Calculated properties

AgAu [P63/mmc]
functional: PBE
remark: doubtful: it includes the strain energy of another functional's geometry
enthalpy of mixing ΔH_mix with respect to pure P63/mmc gold and P63/mmc silver: -44.55 meV/atom